DFT results

Q: What does LAK on r2SCAN geometries give for an O atom (bonded to 2 Ga and 1 Zn; 2.84 Å from the defect) at interstitial H (charge -1; as H on metal; nearest metals Zn at 1.6 Å, In at 2.0 Å, Ga at 2.9 Å, Ga at 3.1 Å and In at 3.3 Å) in InGaZnO<sub>4</sub> (amorphous, low density, 5.24 g/cm³) (remark: such values missed their lab check; a learned potential made the glass; usually not the lowest form at this charge)?
A: The quadrupole coupling C_Q of ¹⁷O is 4.27 MHz.